DFT results

* VPt(110) slab in P4/mmm, 5.7 Å thick film: r²SCAN+SOC surface energy σ 2.80 J/m^2
* KO3Br(11-20) slab in R3m, 11.9 Å thick film: GGA-PBEsol surface energy σ 0.16 J/m^2